compound; space group; case; functional; volume per atom [Å^3/atom]
hexagonal InAuTi; P63/mmc, #194; -; PET-OMat-S (machine-learned potential); 18.9
cubic Zr3YN4; Pm-3m, #221; -; OFR2; 12.4
trigonal Hg2CdSeTe2; P3m1, #156; -; DFT (r2SCAN); 33.4
orthorhombic CaO3; Aea2, #41; biaxially strained by +0.5% in the (001) plane; DFT (LDA); 11.4
monoclinic PdBaTe2O6; C2/c, #15; -; DFT (PBEsol); 17.8
orthorhombic PtNi3Co2Fe2; Fmmm, #69; -; PET-OMat-S (machine-learned potential); 11.8
orthorhombic CdPb3Te4; Pmmm, #47; biaxially strained by -2% in the (001) plane; GFN1-xTB (tight binding); 29.1
cubic ZnCuNiMg; F-43m, #216; P = 7.5 GPa; DFT (LDA); 11.8